Computed values

Crystal	Symmetry	System	Functional	Remark	Result
the reaction H2O2* + Cl* → OOH* + HCl* on Co(0001)	-	-	optB88-vdW//rev-vdW-DF2	the same calculation in rev-vdW-DF2 missed its lab check; only an estimate, as no saddle converged; a reactant or product has no intact minimum	transition-state energy relative to the separately adsorbed reactants 1.16 eV
the reaction CH3OH* → CH3* + OH* on Rh(211) precovered with 1.7 hfac per nm²	-	1.78 nm² cell, hfac: hexafluoroacetylacetonate	harmonic transition-state theory on optB88-vdW//rev-vdW-DF2	the same calculation in rev-vdW-DF2 missed its lab check on clean surfaces' barriers; the layer has a lower arrangement that the search missed; the search may have missed a lower arrangement of the layer	log₁₀ of the forward rate constant k$_{f}$ (s⁻¹) at 200 °C -1.6; log₁₀ of the forward rate constant k$_{f}$ (s⁻¹) at 300 °C 1.1; log₁₀ of the forward rate constant k$_{f}$ (s⁻¹) at 400 °C 2.9; log₁₀(k_−1/s⁻¹), reverse step, per site with θ = 1 for each reacting adsorbate, T = 300 °C -4.5
the gas-phase oxidative addition PtCl2(CO)2 + GeH4 → PtH(GeH3)Cl2(CO)2	-	-	PW6B95-D3(BJ)//ωB97X-D3(BJ)	the same calculation in ωB97M-V missed its lab check on transition metals' reaction enthalpies	Δ$_{r}$H(298 K) 33.8 kJ/mol
amorphous multicomponent oxide with In, Ga and Zn cations in a mole ratio of 3:1:2	-	O atom (bonded to 2 In and 2 Zn; 3.24 Å from the defect) at interstitial H (charge +1; as a hydroxyl; nearest metals Zn at 2.3 Å, Zn at 2.5 Å, Zn at 2.8 Å, Ga at 3.1 Å and Zn at 3.1 Å)	r²SCAN	not checked against measurements; a learned potential made the glass; without the cell's charged background, about 0.2 eV higher per unit of positive charge; with the core hole its sign may differ	initial-state O 1s binding energy relative to the average for oxygen in the defect-free film -0.26 eV; initial-state chemical shift of the O 1s XPS binding energy from the same atom's defect-free value -0.31 eV
Si	-	platinum-carbon pair (Pt$_{\mathrm{Si}}$–C$_{\mathrm{i}}$), spin state with total moment 1 μB for defect charge +1 and 0 μB for defect charge 0, metastable form of the defect at charge 0	r²SCAN	the same atoms are lower as another defect; a lower electronic state was found; such values missed their lab check	Franck–Condon energy E$_{FC}$ in final charge state +1, from the ground-state geometry of initial charge state 0 0.07 eV; dimensionless Huang–Rhys coupling constant S for the defect relaxing in charge state +1 from its charge 0 geometry 2.6; effective phonon energy ħΩ in charge state +1, along the +1/0 configuration coordinate 26 meV; Franck–Condon energy E$_{FC}$ in final charge state 0, from the ground-state geometry of initial charge state +1 0.07 eV; dimensionless Huang–Rhys coupling constant S for the defect relaxing in charge state 0 from its charge +1 geometry 2.5; effective phonon energy ħΩ in charge state 0, along the +1/0 configuration coordinate 26 meV
amorphous Ga-Zn-O with Ga:Zn = 1:2	-	Zn atom (neighbours O at 1.87 and 1.88 Å; nearest metal Zn at 2.59 Å; 2.51 Å from the defect) at an O vacancy holding one H (charge 0; as H on metal; the missing O was bonded to 1 Ga and 3 Zn; nearest metals Ga at 2.0 Å, Zn at 2.0 Å, Zn at 2.5 Å, Zn at 2.5 Å and Zn at 2.8 Å)	r²SCAN	not checked against measurements; a learned potential made the glass; the isotropic part lacks core polarization; this form is never the stable one in HSE06	⁶⁷Zn Fermi contact coupling constant 312 MHz; principal ⁶⁷Zn hyperfine coupling constant of smallest magnitude 299 MHz; intermediate-magnitude ⁶⁷Zn A-tensor principal component 306 MHz; largest-magnitude ⁶⁷Zn A-tensor principal component 332 MHz
cadmium telluride CdTe	F-43m	isotropic in-plane tensile strain, (100) orientation, out-of-plane lattice spacing optimized	r²SCAN	-	lowest phonon frequency at 16% biaxial strain (small-supercell wavevectors, translational modes excluded, negative if imaginary) 0.74 THz
amorphous In-Ga-O with In:Ga = 1:5	-	Ga atom (bonded to 5 O; 3.42 Å from the defect) at an O vacancy holding one H (charge -1; as H on metal; the missing O was bonded to 3 Ga; nearest metals Ga at 1.7 Å, Ga at 1.8 Å, Ga at 2.2 Å, In at 3.2 Å and Ga at 3.4 Å)	r²SCAN	not checked against measurements; a learned potential made the glass; metals trap two of the electrons, and in HSE06 such forms are almost never as stable as charge +1; without the cell's charged background, about 0.2 eV higher per unit of positive charge; with the core hole its sign may differ	initial-state Ga 1s binding energy relative to the average for gallium in the defect-free film 0.24 eV; initial-state chemical shift of the Ga 1s XPS binding energy from the same atom's defect-free value 0.12 eV
Al8SbAs7	F-43m	interstitial Pd, an ordered alloy	r2SCAN with HSE06 band edges	a lower state may be missing; such peaks were too low in GaN	free-to-bound emission peak (radiative electron capture, initial q = +1) 1.18 eV
monoclinic O$_{2}$Zr	-	calcium-niobium pair (Ca$_{\mathrm{Zr}}$–Nb$_{\mathrm{Zr}}$), most stable configuration of each charge state	r²SCAN	the pair may not be bound; not checked against measurements	ε(-2/-3) − E$_{v}$ 4.11 eV; rate of change with pressure of E$_{T}$ − E$_{V}$ for the (-2/-3) level 33 meV/GPa; ∂(E$_{CBM}$ − ε(-2/-3))/∂P -33 meV/GPa
silicon-rich hydrogenated amorphous silicon nitride (SiN:H) with 13% H (modelled as Si52N56H16)	-	reaction Si-H + HCl → Si-Cl + H2 of one molecule with one Si-H bond, at one 1.48 Å bond picked for a low transition state, with the attacked Si bonded to 1 H and 3 N, and the leaving H to 1 Si	PBE0-D3(BJ) on r2SCAN+rVV10 geometries	the glass is a bond-switching model	calculated zone-center band gap of the bare supercell before adding the molecule 4.08 eV; calculated Γ–Γ gap of the periodic cell at the reactant-complex geometry 4.09 eV; calculated E$_{LUMO}$ − E$_{HOMO}$ at Γ for the TS cell 4.02 eV; calculated Γ-point electronic gap of the cell in the reaction's final state 4.06 eV
free-standing (112) slab of tetragonal (P42/nmc) Hf$_{0.5}$Zr$_{0.5}$O$_{2}$ with 8 cation layers	-	3.6 x 3.6 x 5.2 Å reference cell for hkl, interleaved Hf and Zr planes, top and bottom surfaces each with 3 HCl adsorbed per 37 Å² cell	r2SCAN+rVV10	not checked against measurements; it may have no barrier to the lower form; sensitive to the arrangement of H; only metastable	abs(E$_{vac}$(top face) − E$_{vac}$(bottom face)) 0.15 eV
elementary step Zr(CH$_{3}$CH(CH$_{2}$)CH$_{3}$)I3* → ZrI$_{3}$* + CH$_{3}$CH(CH$_{2}$)CH$_{3}$* on Al-terminated D0_23 ZrAl$_{3}$(110)	-	-	harmonic transition-state theory on r2SCAN+rVV10//rev-vdW-DF2	the same calculation in rev-vdW-DF2 missed its lab check on barriers; close to its periodic image, so may depend on the cell's size	log₁₀ of the forward rate constant k$_{f}$ (s⁻¹) at 200 °C 5.5; log₁₀ of the forward rate constant k$_{f}$ (s⁻¹) at 300 °C 6.8; log₁₀ of the forward rate constant k$_{f}$ (s⁻¹) at 400 °C 7.7; log₁₀(k_−1/s⁻¹), reverse step, per site with θ = 1 for each reacting adsorbate, T = 300 °C 7.5
ZrO$_{2}$:(Y,V) in the polar Pca2₁ phase, on 6.25% and 6.25% of cation sites respectively	-	stress-free, single Zr$_{28}$Y$_{2}$V$_{2}$O$_{64}$ special quasirandom structure, collective polarization reversal through the nonpolar tetragonal intermediate	DFT-LDA	not checked against measurements; probably an upper bound	ferroelectric switching barrier 8.9 meV per formula unit
NH$_{2}$NH(a) → NHNH(a) + H(a) on the Ir(100) facet	-	-	RPBE//rev-vdW-DF2	-	forward activation barrier from the adsorbed reactant 0.80 eV
W_Hf point defect close to the interface of amorphous HfO$_{2}$ on amorphous SiO$_{2}$	-	0.3 Å deep in the a-HfO$_{2}$ layer measured from interface 2, bonded to 7 O	HISS	one site in one model; not converged with the cell's size; the same calculation in HSE06 missed its lab check	thermodynamic transition level ε(+2/+1) relative to the valence band maximum of amorphous HfO$_{2}$ 2.87 eV; thermodynamic transition level ε(+1/0) relative to the valence band maximum of amorphous HfO$_{2}$ 3.62 eV
H abstraction from adsorbed BH$_{2}$OC(CH$_{3}$)(CHC(CH$_{3}$)(O)), giving BHOC(CH$_{3}$)(CHC(CH$_{3}$)(O))* + H*, on Mo(111)	-	-	r2SCAN+rVV10//rev-vdW-DF2	the same calculation in rev-vdW-DF2 missed its lab check; a lower, chelated state may have been missed; the top lies below the separated reactants or products	forward activation barrier from the adsorbed reactant -0.01 eV
Sn interface diffusion at the Rh(111) ∥ α-quartz SiO$_{2}$(0001) CSL interface (O-terminated)	-	13:4 surface unit cells, twist angle 13.9°, in-plane strain in SiO$_{2}$ of -1.5% and -1.5%	GGA-PBEsol	the same calculation in r2SCAN missed its lab check; an idealized interface; metastable, as the host can rebuild around the defect; may depend on the cell's width	change in diffusion activation energy from bulk to boundary (direction of lowest activation energy) -1.02 eV; activation energy in the easiest direction minus the bulk value, plus the segregation energy -1.98 eV
bare β-Ga2O3(010)	-	etch step (*F)(*O)2(*OH)GaF2 → the surface without it + GaF3(g) (GaF3 leaving; once the site has reacted with 3 HF), 1.37 nm² cell	HSE06-D3(BJ)//r2SCAN+rVV10	not checked against measurements; it's only for a move to another site; other bonds change too; the saddle may be that of another motion; the surface is metastable, as it has a lower form	overall energy barrier (largest increase from any state to a subsequent one, including desorption) 3.68 eV
the reaction Ni(cyclo[C(CHCH3)CHCHCHCH])* → Ni* + cyclo[C(CHCH3)CHCHCHCH]* on Al-terminated NiAl(100)	-	-	optB88-vdW//rev-vdW-DF2	the same calculation in rev-vdW-DF2 missed its lab check; the saddle is mainly another motion than the bond's breaking	forward activation barrier from the adsorbed reactant 0.58 eV
bare GaN(10-10) surface	-	ordered monolayer of the carboxylic acid C5H10O2 (R-COOH → RCOO* + H*, R = butyl, H* on a surface anion), coverage 2.43 molecules nm⁻², 2 per surface cell	rev-vdW-DF2	-	N$_{gauche}$ in the tails 0 per cell; mean number of surface anchoring bonds 2 per molecule; average adsorbate–substrate bond length d(O–Ga) 1.99 angstrom
amorphous HfO2 between TiN(001) electrodes	-	Hf atom (bonded to 5 O at 2.02 to 2.19 Å, 1 F at 2.24 Å and 1 N at 2.70 Å; bonded to the added F; 2.7 Å into the amorphous HfO2 from the electrode's outer plane) at interstitial F (1.7 Å into the amorphous HfO2 from the electrode's outer plane) in a stack	LAK ΔSCF on r2SCAN geometries	atoms' shifts narrowly missed their lab check; one small model of the interface; the stack has a lower, rebuilt form; includes a wider rearrangement of the stack; atoms move off their sites; a final state screened by an electron from the metal, up to 1 eV under the poorly screened one; the oxide's binding energies are probably too high	Hf 4f binding energy relative to gas-phase HfF$_{4}$ (solid referenced to the Fermi level, gas to the vacuum level) -7.62 eV
OH-covered a-InGaZnO$_{4}$ with 6.9 OH nm⁻²	-	reaction O-H* + O-ZnEt* → (O)2Zn* + C2H6 (later ligand exchange; following O-H* + ZnEt2 → O-ZnEt* + C2H6; the grafted Zn is bonded to two O of the surface), in-plane supercell area 1.16 nm²	RPBE//r2SCAN+rVV10	not checked against measurements; one patch of a glass that a learned potential made	ΔE$_{rxn}$ (separated products, best site found) 0.34 eV
HfO2	Pca21	polar orthorhombic structure, axes b < c < a, in shear on (001) along [100], other stresses relaxed	r²SCAN	this method missed its lab check; the functionals may not fail in the same way; the crystal gives way abruptly	ideal shear strength τ$_{max}$ (first peak of true stress vs. strain) 5.85 GPa
Si-N cleavage reaction in silicon nitride wet etching by aqueous OH⁻ (model cluster Si(NH$_{2}$)$_{3}$-NH$_{2}$)	-	6 added explicit waters, c(etchant) = 1 mol/L, along the associative path	LC-ωPBE-D3(BJ)/SMD//B3LYP-D4	this method missed its lab check; the change with temperature is unreliable; ωB97M-V's Si-N barriers are far below those from measured etch rates	per-bond log10 TST rate (rate in s⁻¹) for 1 M etchant at T = 80 °C 3.7
bare GaAs(110) surface	-	Mg atom (bonded to 7 C, and to As of the surface) of intact adsorbed MgCp2, surface concentration Γ = 0.74 nm⁻²	HSE06 ΔSCF on r2SCAN+rVV10 geometries	its lab check passed, but had no case like this; partly dissociated, with a bond stretched by over 18%; its calibration, in a metal, may not carry over	Mg 2p3/2 BE (vs. E$_{vac}$ of the adsorbate-free surface, one-point calibration to experiment) 55.64 eV
amorphous SiO2 on amorphous InGaZnO4 (model 2)	-	Zn atom (bonded to 3 O at 1.94 to 2.01 Å and 1 N at 2.01 Å; bonded to the added N; 2.3 Å into the amorphous InGaZnO4 from the interface) at N on O's site with added H (charge +6; 0.2 Å into the amorphous InGaZnO4 from the interface) in a stack	HSE06 ΔSCF	atoms' shifts narrowly missed their lab check; one small model of the interface; includes a wider rearrangement of the stack; an unsure alignment	core-level shift (CLS) of Zn 2p from its mean binding energy inside the pristine (defect-free) amorphous InGaZnO$_{4}$ 1.94 eV
tantalum nitride TaN	P-62m	interstitial cobalt (Co$_{\mathrm{i}}$) diffusion	r²SCAN	not checked against measurements; may not be converged with the cell's size	solution energy at the highest saddle point, relative to bulk Co 7.54 eV
amorphous In-Ga-O with In:Ga = 1:1	-	O atom (bonded to 3 Ga; 3.08 Å from the defect) at interstitial H (charge -1; as H on metal; nearest metals In at 1.8 Å, In at 2.1 Å, In at 3.1 Å, Ga at 3.3 Å and Ga at 3.3 Å)	r²SCAN	not checked against measurements; a learned potential made the glass; usually not the lowest form at this charge; includes a lasting rearrangement of the glass; without the cell's charged background, about 0.2 eV higher per unit of positive charge; with the core hole its sign may differ	initial-state O 1s binding energy relative to the average for oxygen in the defect-free film 0.45 eV; initial-state chemical shift of the O 1s XPS binding energy from the same atom's defect-free value 0.06 eV
W	Im-3m	periodically ordered alloy containing 1 Zn_W per 16 W lattice sites, neutral W$_{15}$Zn supercell, space group Pm-3m, uniaxial tension along [100], transverse stresses relaxed	r²SCAN	-	[010] lateral strain at a longitudinal tensile strain of 15% -4.8 %; [010] lateral strain at a longitudinal tensile strain of 16.2% -5.3 %; [010] lateral strain at a longitudinal tensile strain of 17.5% -5.9 %
iridium silicide IrSi	Pnma	niobium diffusing by the vacancy mechanism, substitutional on the Ir site, paired with an Ir vacancy, b < a < c setting, chemical potentials limited by the elemental phases or spontaneous vacancy formation, competing compounds neglected	optB86b-vdW on r2SCAN geometries	the same calculation in r2SCAN missed its lab check; an upper bound; diffusion in real samples may be far faster	E$_{a}$ for diffusion, equilibrium c$_{v}$, Ir-rich 4.34 eV; E$_{a}$ for diffusion, equilibrium c$_{v}$, Si-rich 3.04 eV
amorphous multicomponent oxide with In, Ga and Zn cations in a mole ratio of 1:3:6	-	mean spectrum of 8 random O atoms, quenched sample no. 5, free of defects, convolved with a 1 eV broadening function, energies calibrated on the observed peak of ZnO	r2SCAN with half a core hole	not checked against measurements; a learned potential made the glass	peak photoabsorption cross section in the single-peaked O K-edge spectrum 0.98 Mb